First-principles data

SrPt4P6 [C2/c], La substitutional on Sr (La_Sr), 1 out of 4 / optPBE-vdW / substitution energy -0.34 eV
CoNi3Cu2 [P3m1] / HISS (remark: doubtful: the cells may be in different spin or electronic states, so their differences needn't come from the stated change) / largest atomic spin magnetic moment 1.863 Bohr magnetons
NbW2SnS8 [P3m1] / mBEEF / DOS within ~0.4 eV of E_F 0.228 states/eV per atom
HfTa5C5 [C2/m], neutral B interstitial defect (B_i), 33-atom cell, μ_i = μ_i(pure element) / BEEF-vdW (remark: doubtful: it includes the strain energy of another functional's geometry) / formation energy -1.06 eV
Fr2VBr6 [Fm-3m] / GGA-PBEsol / DOS within ~0.4 eV of E_F 0.454 states/eV per atom / spin polarisation in the vicinity of the Fermi level 98.81 % / largest atomic spin magnetic moment 1.069 Bohr magnetons
cubic CaSiO3 perovskite, W substitutional on Ca (W_Ca), 1 out of 8 / WC / total spin moment per cell 4 Bohr magnetons / largest atomic spin magnetic moment 2.540 Bohr magnetons
Mn2ZnC [R-3m], (11-20)-oriented surface, film thickness 5.6 Å / HISS / DOS within ~0.2 eV of E_F 0.320 states/eV per atom / spin polarisation in the vicinity of the Fermi level 0.39 % / largest atomic spin magnetic moment 3.458 Bohr magnetons
BaAgGa3 [I4mm], neutral Ba vacancy (V_Ba), 25-atom cell, μ_i = μ_i(pure element) / GGA-PBEsol (remark: doubtful) / formation energy 3.52 eV
Co4Cu [I4/m] / SevenNet-l3i5 (machine-learned potential) / stiffness matrix element C44 130.7 GPa / Voigt-Reuss-Hill Poisson ratio ν_VRH 0.342 / polycrystalline longitudinal elastic wave velocity v_l 5.830 km/s / shear sound speed (polycrystalline) 2.859 km/s / Debye temperature derived from elastic moduli 429.8 K
PdAuIn [R-3m], (11-20)-oriented surface, film thickness 4.4 Å / GGA-PBEsol / DOS within ~0.2 eV of E_F 0.545 states/eV per atom
ordered InP0.75Sb0.25 [R3m], neutral P vacancy (V_P) (site 3 of 3), 32-atom cell, μ_i = μ_i(pure element) / HSE (remark: doubtful: it includes the strain energy of another functional's geometry) / formation energy 2.42 eV
Sc4BiSb2 [I-42d] / OFR2 / DOS within ~0.4 eV of E_F 0.993 states/eV per atom
Nb6Si3S3Te2Se [P31m] / HSE06+D3(BJ) / DOS within ~0.4 eV of E_F 0.276 states/eV per atom
Cs4Sn2BrCl3I4 [C2/m] / r²SCAN / directionally averaged hole effective mass (harmonic mean) 0.256 m_0 / formation energy referenced to the I4/mmm phases of Cs2SnCl2I2 and Cs2SnBr2I2 1.013 meV/atom
Y3PtIn3Sn2 [P-62m], (10-10) surface, 6.5 Å film / HSE / calculated bandgap 0.00 eV
CrTa2NbC4 [R3m], Hf substitutional on Nb (Hf_Nb), 1 out of 4 / r²SCAN / substitution energy -0.94 eV
γ-Si3N4 [Fd-3m], Pt substituting for Si (6-fold site), 16.7% Pt / HSE / cell length a 7.875 Å / doped-site bond distance d_avg, averaged over the 6 nearest neighbours 2.005 Å / relative variation of the volume per atom 6.486 %
YF3 [P-3c1], (0001) surface, 10.4 Å film / AM05 / E_vac − E_VBM 8.56 eV
Mo2Ga2C [P6_3/mmc], O substitutional on C (O_C), x_O = 12.5% / PBEsol+DMFT / largest long-lived d-shell local moment in the paramagnetic state 0.107 Bohr magnetons / largest equal-time local magnetic moment of any d shell 1.756 Bohr magnetons
Pt2CoRu5Al8 [I4/mmm] / PET-OMat-S (machine-learned potential) / average volume per atom 13.6 Å³/atom
MgY2Pd3Al4 [P-4m2], Pt substitutional on Pd (Pt_Pd) (8-fold site), 1 out of 12 / HSE / DOS within ~0.4 eV of E_F 0.473 states/eV per atom
Co7NiCu4 [P3m1], Pd substituting for Co (site 4 of 7), 14.3% Pd / r2SCAN+SOC (remark: doubtful: the run may have ended in a false, metastable or unconverged electronic or spin state) / total spin moment per cell 10.55 Bohr magnetons
Ti4CoRu5Ir2Al4 [I4mm], far pair / PET-OMAD-S (machine-learned potential) / defect–defect interaction energy (negative if attractive) 0.197 eV
CoPS [P213], Cl substituting for S, 1 in 8 / r²SCAN / cell length a 5.426 Å / doped-site bond distance d_avg, averaged over the 4 nearest neighbours 2.325 Å / relative variation of the volume per atom 1.146 %